We ran RPBE//rev-vdW-DF2 on RhCl2* → RhCl* + Cl* on Rh(111) already carrying 15.9 × 10¹⁴ Si adatoms/cm² (1.01 nm² cell) and found that its reverse activation barrier from the separately adsorbed products is 0.36 eV and its energy of the transition state less that on the clean surface, both relative to the gas is -1.02 eV. When N2H4(ad) → 2 NH2(ad) on Ru(0001) (NH precoverage: 5.9 nm⁻²) (1.02 nm² cell) is calculated with r²SCAN+rVV10//rev-vdW-DF2 (remark: the same calculation in rev-vdW-DF2 missed its lab check on clean surfaces' barriers; the layer rearranges into a lower form than its reference), the reverse activation barrier from the separately adsorbed products is 2.31 eV.